Simulation summary

crystal & space group & case & method & remark & result \\
\hline
NbSe2 & P63/mmc, hexagonal & - & PET-OMat-S (machine-learned potential) & doubtful: it includes the strain energy of another functional's geometry & E_f -0.82 eV/atom \\
Ti3CN2 & P-3m1, trigonal & (10-10)-oriented surface, 5.2-Å-thick slab & PET-OMat-S (machine-learned potential) & - & surface energy σ 3.00 J m⁻² \\
AgLi2Cl3 & Immm, orthorhombic & (0 1 0)-oriented surface, 13.1-Å-thick slab & revPBE & - & electron affinity χ 2.49 eV \\
quartz (SiO2) & P3121, trigonal & N_O center, 1 out of 18 & mBJ & - & total spin moment ms of the cell 1 Bohr magnetons; max. atomic spin moment ms 0.610 Bohr magnetons \\
InAs & - & (110) film, about 9 Å thick, with Sb for the outermost As & r2SCAN+rVV10 & - & ionization potential (IP) 4.68 eV \\
Y3LaSe4 & Pm-3m, cubic & Zr_La center, 1 out of 4 & r2SCAN meta-GGA & - & a 5.811 Å; mean distance between the dopant and its 6 nearest neighbours 2.792 Å; lattice volume change on a per-atom basis -2.335 % \\
Ge5SiP6 & Cm, monoclinic & two-dimensional (2D) nanosheet, 1 monolayer & PET-OMat-S+D3(BJ) (machine-learned potential) & - & cleavage energy Ecl 0.38 J m⁻² \\
Ti2CN & R-3m, rhombohedral & Pb_Ti center, 1 out of 14 & DFT (PBE) & - & density of states within about 0.4 eV of the Fermi energy 0.351 states/eV per atom \\
NaLiCl2 & P4/mmm & (110) surface, 10.7 Å film & DFT (PBE) & - & ionization potential (IP) 6.74 eV \\
Cd2Hg2S3Se & P3m1 & (11-20) surface, 8.5 Å film & DFT (PBE) & - & ionization potential (IP) 5.84 eV \\
SnVS4 & C2/m, monoclinic & two-dimensional (2D) nanosheet, 1 monolayer & DFT (PBEsol) & - & net magnetic moment μ 0.12 μB/atom \\
CoFeMo4B4 & P4/m, tetragonal & Ga_B center, Ga doping level: 25% & DFT (PBEsol) & - & density of states within about 0.4 eV of the Fermi energy 0.704 states/eV per atom; DOS spin polarization near EF -13.50 %; total spin moment ms of the cell 2.142 Bohr magnetons; max. atomic spin moment ms 1.917 Bohr magnetons \\
ZnSnSb2 & I-42d & (110) surface, 8.8 Å film & SCAN & doubtful: it includes the strain energy of another functional's geometry & surface energy σ 0.56 J m⁻² \\
cubic Laves phase Cr2Nb & - & Ta_Nb center, 1 out of 8 & r2SCAN+rVV10 & doubtful & density of states within about 0.4 eV of the Fermi energy 0.909 states/eV per atom \\
beta-Ge3N4 & - & (0001)-oriented surface, 7.8-Å-thick slab & DFT (PBEsol) & - & ionization potential (IP) 5.99 eV \\
ordered MgS0.25Te0.75 & P3m1, trigonal & Sb_Te center (site 2 of 3), 1 out of 12 & DFT (PBE) & - & a 4.444 Å; c-axis lattice parameter 14.69 Å; mean distance between the dopant and its 4 nearest neighbours 2.810 Å; lattice volume change on a per-atom basis 0.072 % \\